[DFT (PBEsol)] Ruddlesden–Popper Sr3V2O7, +2% uniaxial strain along [001]: average volume per atom = 12.3 A^3/atom